- GaInO4Zn in R3m, Zr incorporated on the Ga sublattice (Zr_Ga), ordered structure, +1 charge state, defect concentration 1×10²⁰ cm⁻³, electron-phonon scattering neglected: r2SCAN + T-matrix and Boltzmann transport (remark: this method missed its lab check on dopants that give free carriers; the real, disordered material conducts heat much less well) average phonon-defect scattering rate at 0.5 THz due to the mass difference only 0.00054 ns⁻¹, average phonon-defect scattering rate at 1 THz due to the mass difference only 0.0087 ns⁻¹, average phonon-defect scattering rate at 1.5 THz due to the mass difference only 0.048 ns⁻¹, average phonon-defect scattering rate at 2 THz due to the mass difference only 0.15 ns⁻¹, average phonon-defect scattering rate at 3 THz due to the mass difference only 0.33 ns⁻¹, average phonon-defect scattering rate at 4 THz due to the mass difference only 3.1 ns⁻¹
- amorphous oxide with a metal composition of In:Ga:Zn = 2:2:1, H atom (of a hydroxyl; nearest O at 1.044 and 1.34 Å; its O has Zn at 1.93 Å (which has 4 O), In at 2.13 Å (6 O), In at 2.29 Å (5 O)) at interstitial H (charge -1; as a hydroxyl; nearest metals Zn at 2.3 Å, Ga at 2.4 Å, Ga at 2.4 Å, In at 2.8 Å and In at 2.9 Å): DFT (r2SCAN) (remark: such values missed their lab check, which had only other elements; a learned potential made the glass; it may ionize in a larger cell; metals trap two of the electrons, and in HSE06 such forms are almost never as stable as charge +1) C_Q(²H) 0.116 MHz, EFG tensor asymmetry 0.14
- polar orthorhombic Hf0.5Zr0.5O2 (space group Pca2_1) with 6.25% of the cations replaced by Gd and 3.12% of the anions replaced by F, σ = 0, single SQS configuration, Hf15Zr15Gd2O62F2: r2SCAN+rVV10 mean Bader charge on Gd atoms 2.23 e, mean Bader charge on Hf atoms 2.73 e, mean Bader charge on Zr atoms 2.69 e, mean Bader charge on O atoms -1.36 e, mean Bader charge on F atoms -0.82 e
- Si(100)-(2×1), with one Cl on each dimer atom, O atom (in C4H10AlO; bonded to C and Al) of reacted AlMe2(OiPr) (split into C4H10AlClO (with Cl from the slab, with no bond to the surface) and CH3 (on Si)), coverage 0.85 per nm²: r2SCAN ΔSCF on r2SCAN+rVV10 geometries (remark: not checked against measurements; other products may be lower) O 1s core-electron binding energy shift (ΔCEBE) from O bonded to both C and Al in an isolated (CH3)2AlOCH(CH3)2 molecule -0.56 eV, initial-state part of the O 1s shift (relative to O bonded to C and Al in gaseous AlMe2(OiPr)) 0.53 eV, final-state (screening) part of the O 1s shift (relative to O bonded to C and Al in gaseous AlMe2(OiPr)) -1.09 eV
- gaseous RuOBr2, name: dibromooxoruthenium: ωB97X-D3(BJ) (remark: a ground state's spin is unsure) Hirshfeld charge of the ruthenium atom 0.50 e, Hirshfeld charge of the oxygen atom -0.18 e, Hirshfeld charge q(Br) per atom -0.16 e
- hydroxylated α-Al2O3(0001) surface with 15.3 bridging OH groups per nm², C atom (in C2H6Al; bonded to 3 H and Al; one of 2 alike) of the adsorbed product of the step O-H* + AlMe3 → O-AlMe2* + CH4, 0.73 nm⁻² coverage: r2SCAN ΔSCF on r2SCAN+rVV10 geometries (remark: its lab check passed, but had no case like this; the product may have lower forms) C 1s BE (vs. E_vac of the adsorbate-free surface, one-point calibration to experiment) 286.96 eV
- individual rhodium atom adsorbed on W(110) bearing a (2×1) adlayer of oxygen in threefold-coordinated hollows at half-monolayer coverage: transition-state theory on rev-vdW-DF2 with r2SCAN+rVV10's prefactor (remark: the same calculation in r2SCAN+rVV10 missed its lab check on barriers; the adatom is metastable, as it's lower once it enters or rearranges the surface; the prefactor is assumed, and may be tenfold off) surface-diffusion hop rate per path, second-lowest-barrier direction, 25 °C 3.7e-15 s⁻¹, surface-diffusion hop rate per path, second-lowest-barrier direction, 100 °C 9.3e-10 s⁻¹, surface-diffusion hop rate per path, second-lowest-barrier direction, 250 °C 0.0013 s⁻¹, surface-diffusion hop rate per path, second-lowest-barrier direction, 400 °C 3.4 s⁻¹
- the transition state of the gas-phase ligand exchange Sn(CH3)4 + AlH3 → SnH(CH3)3 + AlH2(CH3), singlet path: ωB97X-D3(BJ) r(Sn–C) for the bond being broken 2.56 Å, Mayer bond order (MBO) of the Sn–C bond being broken 0.39, r(Al–H) for the bond being broken 1.66 Å, Mayer bond order (MBO) of the Al–H bond being broken 0.57, bond-forming Sn···H distance 2.03 Å, Mayer bond order of the incipient Sn···H bond 0.33
- cubic In2O3, Ca incorporated on the In sublattice (Ca_In), charge 0, spin 1/2, on the In site with 6 O at a mean 2.18 Å, about C1 symmetry, nucleus: In with 6 O at 2.13 to 2.29 Å, 4.83 Å from the atom with the most spin: r2SCAN on HSE06 geometries (remark: a lower, rearranged state exists) ¹¹⁵In nuclear quadrupole coupling constant -93.9 MHz, net unpaired spin inside the atomic Voronoi polyhedron 0.000 electrons
- amorphous SiN:H network in which H makes up 20% of the atoms (Si44N62H26 cell), reaction Si-H + CH3OH → Si-OCH3 + H2 of one molecule with one Si-H bond, at one 1.47 Å bond picked as typical, with the attacked Si bonded to H at 1.47, N at 1.69, N at 1.70 and N at 1.71 Å, and the leaving H to 1 Si, at the transition state: r2SCAN+rVV10 (remark: the glass is a bond-switching model) Bader charge on the attacked Si atom 3.07 e, Bader charge q(H) of the leaving atom -0.50 e, Bader charge of the molecule-derived O -1.27 e, Bader charge on the transferred H atom 0.41 e
- reaction HF + SiF3(SiH3) → SiF4 + SiH4 in aqueous solution, 1 molar in pure water, molecules treated as undissociated, explicit solvent omitted: ωB97M-V/C-PCM//B3LYP-D4 (remark: checked against only a few measurements) Gibbs free energy of reaction at 25 °C -133.7 kJ mol⁻¹
- interstitial H near the interface of monoclinic ZrO2(001) on amorphous SiO2, 4.7 Å into the monoclinic ZrO2 from interface 1, bonded to 1 O at charge +1, bonded to 3 Zr at charge -1: hybrid DFT (HSE06) (remark: one site in one model; a metastable level; the H stays a proton, with its electrons on the stack's own atoms; this method missed its lab check; includes rebonding) vertical charge-transition level from -1 to 0, measured from the m-ZrO2 valence-band maximum 0.89 eV, relaxation energy after the vertical transition from charge -1 to 0 2.13 eV, total mass-weighted displacement, 0/-1 5.3 amu^½ Å
- oxygen vacancy in amorphous Ga–Zn–O (Ga:Zn = 2:1), simulation cell of 168 atoms, sample ID 6: DD-PBE0 (remark: a learned potential made the glass; not checked against measurements; the highest saddle's energy is only estimated) long-range migration enthalpy E_m from the ground-state site, q = +2 1.34 eV
- hydrogen atom occupying an interstitial hole at the Σ3 (112)[1-10] symmetric tilt CSL boundary in CsCl-structure IrAl, solute concentration at the boundary of 1 atom/0.88 nm²: DFT (r2SCAN) (remark: not checked against measurements) Rice-Wang ΔW_sep per solute, no solute migration to a better surface site after cleavage (< 0 embrittling) -1.30 eV, ΔW_sep per unit area, no solute redistribution after cleavage -0.24 J/m^2, free surface segregation energy of an interstitial solute relative to bulk IrAl, solute left in place on cleaving (< 0 when bound) -2.35 eV
- the reaction N2* → 2 N* on Si-terminated HfSi(210) (axes b < c < a): r2SCAN+rVV10//rev-vdW-DF2 (remark: not checked against measurements) ΔE_rxn (species adsorbed separately) -2.11 eV
- aqueous germanium–hydrogen bond oxidation in the GeH(SiH3)(OH)–H cluster model of SiGe with H2O2 as the oxidant, oxidation by a one-step mechanism, 1 mol dm⁻³ etchant, 3 explicit water molecules added: ωB97M-V/C-PCM//B3LYP-D4 (remark: this method missed its lab check; B3LYP-D4 and ωB97M-V disagree, so the saddle may be misplaced; probably too high, as this functional overestimates saddles with a long O-O bond; ωB97M-V's barriers for Ge and SiGe are far above those from measured etch rates) ΔG‡(25 °C, largest rise from reactants or any earlier minimum) 162.4 kJ mol⁻¹, lg(k/s⁻¹) per bond from Eyring theory at 25 °C and c(etchant) = 1 mol/L -15.7
- splitting of a free AsFBr molecule into neutral AsBr and F fragments: PBE0-D3(BJ)//ωB97X-D3(BJ) (remark: not checked against measurements) bond cleavage energy at 0 K 4.23 eV
- gas-phase reaction Bi(OiPr)3 + H2O → Bi(OH)(OiPr)2 + iPrOH: PBE0-D3(BJ) (remark: not checked against measurements; the barrier from the reactants' complex may be much higher) enthalpy of activation, ΔH‡, at T = 298 K for a single step, with separated reactants as the zero of enthalpy 11.0 kJ mol⁻¹, entropic term ΔS‡ of the one-step barrier at 298 K and 1 bar, measured from separated reactants -150 J/(mol K)
- TiNiAs in Pnma, r2SCAN structure, axes b < a < c: PBEsol + Boltzmann transport with a constant mean free path (remark: the same calculation in r2SCAN missed its lab check; a component's sign depends on the scattering that is assumed) ordinary low-field Hall coefficient R_H for B ∥ a at 295 K (negative for electrons) 2.87 ×10⁻¹⁰ m³/C, normal Hall coefficient at 295 K (low field along b, negative for n-type conduction) 0.664 ×10⁻¹⁰ m³/C, ordinary weak-field Hall coefficient at 295 K with the field along the c axis (negative for electron-like carriers) -2.15 ×10⁻¹⁰ m³/C, direction-averaged ordinary low-field Hall coefficient R_H at 295 K (negative for electrons) 0.461 ×10⁻¹⁰ m³/C
- amorphous TiO2 with 4.1 OH/nm², reaction O-H* + HfCl4 → O-HfCl3* + HCl at a full inhibitor layer of ethanol (bound by EtOH + OH* → C2H5O* + H2O; 4.1 per nm²), less one molecule per cell,, supercell area of 1.46 nm²: r2SCAN+rVV10 (remark: not checked against measurements; from a constrained structure, not a true saddle; one patch of a glass that a learned potential made; the products lie above the transition state) apparent barrier (transition state vs. separated reactants) -1.15 eV, ΔE_TS, inhibited minus uninhibited surface, each at its best site 0.32 eV
- gas-phase dissociation HfCl(NMe2)3 → Hf(NMe2)3 + Cl: B2GP-PLYP-D3(BJ)//ωB97X-D3(BJ) (remark: not checked against measurements) bond cleavage energy at 0 K 5.72 eV
- the reaction CH2OH* → CH2* + OH* on Rh(211): RPBE//rev-vdW-DF2 E_TS − E_IS, with the adsorbed reactant as initial state 0.74 eV
- splitting of Al(CH3)3F* into co-products Al(CH3)2F* and CH3* on the (321) face of molybdenum: r2SCAN+rVV10//rev-vdW-DF2 (remark: the same calculation in rev-vdW-DF2 missed its lab check; a bond is so stretched that an adsorbate may be little more than its pieces; the barrier may be far too high, as the path may not begin at the reactant's lowest pose; the path may not begin at the reactant's pose) E_TS − E_IS, with the adsorbed reactant as initial state 0.40 eV
- free-standing cubic (P-43m) HfO2(111) slab with 5 cation layers, at +3% biaxial strain, bare, held to its symmetry: r2SCAN+rVV10 (remark: not checked against measurements; keeps its phase only while its symmetry is held) average bond length of 3-fold coordinated O at the positive polar surface 2.19 Å, mean net Bader charge of O coordinated to 3 metal atoms at the positive polar face -1.34 e, average bond length of 4-fold coordinated O at the positive polar surface 2.23 Å, mean net Bader charge of O coordinated to 4 metal atoms at the positive polar face -1.35 e